Calculated properties

When AlRe<sub>2</sub> (I4/mmm, no. 139) (0.2 atomic percent excess aluminum) is calculated with r2SCAN + transition-state theory with r2SCAN vibrations (remark: this method missed its lab check on diffusion in compounds; a lower path may exist), the in-plane (basal) diffusion activation energy Q of Re at 300 °C (net atomic transport, not tracer) is 3.75 eV, the log10[D_Re (cm² s⁻¹)] for net mass transport, not tracer diffusion, at 100 °C, ⊥ c is -53.9, the log10[D_Re (cm² s⁻¹)] for net mass transport, not tracer diffusion, at 300 °C, ⊥ c is -36.3, the log10[D_Re (cm² s⁻¹)] for net mass transport, not tracer diffusion, at 400 °C, ⊥ c is -31.4, the frequency factor D<sub>0</sub> for net rhenium transport perpendicular to the c axis (not tracer diffusion) is 0.0005 cm²/s and the activation volume of the non-tracer, net-transport diffusivity of Re within the ab plane is 0.97 atomic volumes.